DFT results

| crystal | system | functional | remark | result |
|---|---|---|---|---|
| O vacancy–NH complex near the amorphous SiO2/amorphous InGaZnO4 interface (model 2) | in the amorphous InGaZnO4, 3.2 Å away from interface 1 | HISS | one site in one model; the passivant doesn't stay bonded at the defect; includes a wider rearrangement of the stack; not checked against measurements | binding energy (positive if bound) relative to a free NH radical, charge +1 before and after 4.10 eV |
| O-vacancy defect with NH added, near the a-HfO2/a-In2O3 heterointerface | in the amorphous HfO2, 2.0 Å away from interface 1 | r2SCAN meta-GGA | one site in one model; a lower structure may be missing; the passivant doesn't stay bonded at the defect; includes a wider rearrangement of the stack; not checked against measurements | binding energy (positive if bound) relative to a free NH radical, charge +2 before and after 2.48 eV; energy gain upon attaching a gas-phase NH radical (EF − E_VBM = 0 in amorphous In2O3) 4.47 eV; energy gained on binding a free NH radical with the Fermi energy at midgap in amorphous In2O3 3.34 eV |
| O-vacancy defect with NH added, near the a-Al2O3/a-InGaZn4O7 heterointerface | in the amorphous Al2O3, 0.1 Å away from interface 1 | r2SCAN meta-GGA | one site in one model; the passivant doesn't stay bonded at the defect; not checked against measurements | binding energy (positive if bound) relative to a free NH radical, charge +1 before and after 4.31 eV; binding energy (positive if bound) relative to a free NH radical, charge 0 before and after 5.45 eV |
| an O vacancy with added NH near the interface of amorphous Al2O3 on amorphous InGaZnO4 | 0.4 Å into the amorphous Al2O3 from interface 2 | HSE06 hybrid DFT | one site in one model; includes a wider rearrangement of the stack; an unsure charge correction; a lower structure may be missing; the passivant doesn't stay bonded at the defect; not checked against measurements | binding energy (positive if bound) relative to a free NH radical, charge +2 before and after 1.56 eV; energy gain upon attaching a gas-phase NH radical (EF − E_VBM = 0 in amorphous InGaZnO4) 5.59 eV; energy gained on binding a free NH radical with the Fermi energy at midgap in amorphous InGaZnO4 2.96 eV |